Calculated properties

2H-phase MoS₂ (P63/mmc) with 1.56% P-for-S substitution (dopant concentration 5.8×10²⁰ cm⁻³), bulk layered crystal, periodic array of neutral dopants, at the undoped r2SCAN+rVV10 lattice, no spin-orbit coupling | LAK on r2SCAN+rVV10 geometries (remark: not checked against measurements) | number of free holes per dopant: 1
CdTe (F-43m) with Na on 1.56% of the Cd sites (2.3×10²⁰ cm⁻³), periodic array of neutral dopants, at the undoped r2SCAN+rVV10 lattice, no spin-orbit coupling | r2SCAN (remark: not checked against measurements) | number of free holes per dopant: 1
ZnTe:Sb (F-43m, N_Sb = 5.6×10²⁰ cm⁻³, 3.12% of Te sites), periodic array of neutral dopants, at the undoped r2SCAN+rVV10 lattice, no spin-orbit coupling | r2SCAN (remark: not checked against measurements) | number of free holes per dopant: 1
Zn-substituted Ge (Fd-3m, dopant site fraction 3.12%, dopant density 1.4×10²¹ cm⁻³), periodic array of neutral dopants, at the undoped r2SCAN lattice, no spin-orbit coupling, conduction band edge taken at L | HSE06 on r2SCAN geometries (remark: not checked against measurements) | number of free holes per dopant: 2
BAs:Zn (F-43m, N_Zn = 5.7×10²⁰ cm⁻³, 1.56% of B sites), periodic array of neutral dopants, at the undoped r2SCAN lattice, no spin-orbit coupling | HSE06 on r2SCAN geometries (remark: not checked against measurements) | number of free holes per dopant: 1 | calculated band gap of the undoped host: 1.826 eV
2H-MoS₂ (P63/mmc) substitutionally doped with vanadium to 5.8×10²⁰ cm⁻³ (3.12% of the molybdenum sites), bulk layered crystal, periodic array of neutral dopants, at the undoped r2SCAN+rVV10 lattice, no spin-orbit coupling | TASK on r2SCAN+rVV10 geometries (remark: not checked against measurements) | number of free holes per dopant: 1
2H-MoSe2 (P63/mmc) with Sb on 6.25% of the Se sites (2.0×10²¹ cm⁻³), bulk layered crystal, periodic array of neutral dopants, at the undoped r2SCAN+rVV10 lattice, no spin-orbit coupling | LAK on r2SCAN+rVV10 geometries (remark: not checked against measurements) | number of free holes per dopant: 1
Cd-doped InAlP₂ (P-4m2, 3.12% of Al sites substituted, 3.4×10²⁰ cm⁻³), ordered alloy, periodic array of neutral dopants, at the undoped r2SCAN lattice, no spin-orbit coupling | LAK on r2SCAN geometries (remark: not checked against measurements) | number of free holes per dopant: 1
AlSb:Cd (F-43m, N_Cd = 5.4×10²⁰ cm⁻³, 3.12% of Al sites), periodic array of neutral dopants, at the undoped r2SCAN+rVV10 lattice, no spin-orbit coupling | r2SCAN (remark: not checked against measurements) | number of free holes per dopant: 1
InSb:C (F-43m, N_C = 9.0×10²⁰ cm⁻³, 6.25% of Sb sites), periodic array of neutral dopants, at the undoped r2SCAN+rVV10 lattice, no spin-orbit coupling | TASK on r2SCAN geometries (remark: not checked against measurements) | number of free holes per dopant: 1
thallium-doped Si₃Ge (P-4m2) with [Tl_Si] = 1.5×10²¹ cm⁻³ (4.17% of that sublattice), ordered alloy, periodic array of neutral dopants, site beside 2 Si and 2 Ge, at the undoped r2SCAN lattice, site symmetry mm2, no spin-orbit coupling | TASK on r2SCAN geometries (remark: not checked against measurements; another form is close in energy, and other methods may prefer it) | number of free holes per dopant: 1
Zn-doped AlAs (F-43m, 6.25% of Al sites substituted, 1.4×10²¹ cm⁻³), periodic array of neutral dopants, at the undoped r2SCAN lattice, no spin-orbit coupling | TASK on r2SCAN geometries (remark: not checked against measurements) | number of free holes per dopant: 1
SiGe:V (F-43m, N_V = 3.7×10²⁰ cm⁻³, 1.56% of Si sites), ordered alloy, periodic array of neutral dopants, at the undoped r2SCAN lattice, no spin-orbit coupling | LAK on r2SCAN geometries (remark: not checked against measurements) | number of free holes per dopant: 1